Cu3In (space group I4/mmm, No. 139) was studied in r²SCAN+rVV10, where its current spin polarization (I_maj − I_min)/(I_maj + I_min) equals 0.00 %, its rms Fermi velocity equals 13.20 10⁵ m/s, its minimum plasma energy ħω_p over all directions equals 9.11 eV, its resistivity × mean free path (ρλ) equals 7.6 10⁻¹⁶ Ω m², its resistivity–mean free path product along the most favorable axis equals 7.1 10⁻¹⁶ Ω m² and its (ρλ)_max (worst axis) equals 7.8 10⁻¹⁶ Ω m².